Computed values

With PBEsol, we obtain for hexagonal close-packed Lu a DOS within ~0.2 eV of E_F of 1.590 states/eV per atom and an average electron speed at the Fermi level of 3.323 10⁵ m/s.
With PBE, we obtain for a carbon dopant on a nitrogen site (CN) in rock-salt YN (1/16 substitution) (remark: doubtful: the moment doesn't fit the electron count, so bands are partly filled on this k-mesh) a calculated HOMO-LUMO energy gap ΔE_HL of 0.000 eV.
With rVV10, we obtain for a two-dimensional structure of orthorhombic lead tin oxide (PbSnO2) (Pmm2, orthorhombic) (number of layers: 1) (remark: doubtful) a VBM depth below vacuum of 5.0 eV.
Calculations on orthorhombic vanadium cobalt silicide (VCoSi) (Pnma, orthorhombic) with MS2 yield a DOS within ~0.4 eV of E_F of 0.568 states/eV per atom.
With r2SCAN, we obtain for monoclinic hafnium tungsten oxide (HfWO5) (Pm, monoclinic) a ΔE_f of -2.8 eV atom⁻¹.
With PBE, we obtain for orthorhombic potassium manganese zinc telluride (K4MnZnTe4) (I222, orthorhombic) a V/N of 37 Å^3/atom.
Calculations on the (110) surface of Heusler Ni2MnSn (Fm-3m) (6.3 Å film) with PBEsol yield an E_surf of 1.5 J/m².
With PET-OMAD-S (machine-learned potential), we obtain for a neutral hydrogen interstitial (H_i) in zinc-blende SiC (54-atom supercell, Si-rich conditions) an E_f of 1.6 eV.